Task: estimate the r2SCAN meta-GGA result for intermetallic Ir₂Zn₂Ga (space group P4/mbm).
Answer: Re εr at 633 nm wavelength 8.2 and absorptive part ε2 of the complex permittivity for 633 nm light 13

Q: What does r2SCAN meta-GGA give for intermetallic TiCoNi₂ (space group P4/mmm)?
A: The Re εr at 633 nm wavelength is 4.2 and the absorptive part ε2 of the complex permittivity for 633 nm light is 61.

Task: estimate the r2SCAN meta-GGA result for Zr₂CBi (space group R3̄m).
Answer: Re εr at 633 nm wavelength 2.0 and absorptive part ε2 of the complex permittivity for 633 nm light 17

Q: What does r2SCAN meta-GGA give for intermetallic TaCo₄Ir (space group F4̄3m)?
A: The Re εr at 633 nm wavelength is 0.95 and the absorptive part ε2 of the complex permittivity for 633 nm light is 21.

Task: estimate the r2SCAN meta-GGA result for quaternary Heusler VFeCoSi.
Answer: Re εr at 633 nm wavelength 39 and absorptive part ε2 of the complex permittivity for 633 nm light 28

Q: What does r2SCAN meta-GGA give for La₂Sc₂CSb₂ (space group I4/mmm)?
A: The Re εr at 633 nm wavelength is 7.0 and the absorptive part ε2 of the complex permittivity for 633 nm light is 8.0.

Q: What does r2SCAN meta-GGA give for intermetallic La₂Pd₃PtGa₄ (space group P4̄m2)?
A: The Re εr at 633 nm wavelength is -6.7 and the absorptive part ε2 of the complex permittivity for 633 nm light is 14.

Task: estimate the r2SCAN meta-GGA result for ordered Hf₀.₅Zr₀.₅Al (space group P4/mmm).
Answer: Re εr at 633 nm wavelength 1.1 and absorptive part ε2 of the complex permittivity for 633 nm light 16

Q: What does r2SCAN meta-GGA give for B19 AuCd?
A: The Re εr at 633 nm wavelength is -22 and the absorptive part ε2 of the complex permittivity for 633 nm light is 17.

Task: estimate the r2SCAN meta-GGA result for intermetallic ZrRh₂In₂ (space group P3̄m1).
Answer: Re εr at 633 nm wavelength 1.2 and absorptive part ε2 of the complex permittivity for 633 nm light 16

Task: estimate the r2SCAN meta-GGA result for Cs2AgPbF6 (space group Fm-3m).
Answer: Re εr at 633 nm wavelength 0.48 and absorptive part ε2 of the complex permittivity for 633 nm light 0.14

Task: estimate the r2SCAN meta-GGA result for intermetallic Sr₂Pd₃Ga₅ (space group Ibam).
Answer: Re εr at 633 nm wavelength -11 and absorptive part ε2 of the complex permittivity for 633 nm light 12